Computed values

According to harmonic transition-state theory on rev-vdW-DF2, the reaction Ru(tmm)(CO)3* → Ru(CH2C(CH)CH2)(CO)3* + H* on Ru(0001) precovered with 10.1 H per nm² (1.59 nm² cell, tmm: trimethylenemethane) (remark: this method missed its lab check on clean surfaces' barriers; an adsorbed state may be short-lived; the search may have missed a lower arrangement of the layer; may be too fast, as any rise to the separated fragments isn't counted) has a log10(k1/s⁻¹), forward step, T = 200 °C of 12.3, a log10(k1/s⁻¹), forward step, T = 300 °C of 12.5 and a log10(k1/s⁻¹), forward step, T = 400 °C of 12.6.

At the harmonic transition-state theory on optB88-vdW//rev-vdW-DF2 level, the reaction Mo(C2H5)F* → MoF* + C2H5* on Mo(110) (remark: the same calculation in rev-vdW-DF2 missed its lab check on barriers) shows a log10(k1/s⁻¹), forward step, T = 200 °C of 6.6, a log10(k1/s⁻¹), forward step, T = 300 °C of 7.7, a log10(k1/s⁻¹), forward step, T = 400 °C of 8.5 and a log10 of the backward rate constant in site⁻¹ s⁻¹ at 300 °C and unit coverages of 8.2.

According to harmonic transition-state theory on optB88-vdW//rev-vdW-DF2, the dissociation of adsorbed CH3C(CH2)(CH3)NH2 into adsorbed CH3C(CH)(CH3)NH2 and H on Ir(111) (remark: the same calculation in rev-vdW-DF2 missed its lab check on barriers) has a log10(k1/s⁻¹), forward step, T = 200 °C of 8.9, a log10(k1/s⁻¹), forward step, T = 300 °C of 9.6, a log10(k1/s⁻¹), forward step, T = 400 °C of 10.1 and a log10 of the backward rate constant in site⁻¹ s⁻¹ at 300 °C and unit coverages of 7.0.